Simulation summary

- Ca7Co4Sn13 (P4/m, tetragonal): DFT (r2SCAN) occupation n_3d per Co atom 8.1, normalized first moment of the occupied Co 3d projected density of states about EF -1.46 eV, occupation n_5s per Sn atom 1.6, normalized first moment of the occupied Sn 5s projected density of states about EF -7.36 eV, occupation n_5p per Sn atom 3.1, normalized first moment of the occupied Sn 5p projected density of states about EF -2.60 eV
- MgGaAl (Pnma, orthorhombic): DFT (r2SCAN) occupation n_4s per Ga atom 1.2, normalized first moment of the occupied Ga 4s projected density of states about EF -6.74 eV, occupation n_4p per Ga atom 3.0, normalized first moment of the occupied Ga 4p projected density of states about EF -3.19 eV, occupation n_3p per Al atom 2.3, normalized first moment of the occupied Al 3p projected density of states about EF -4.30 eV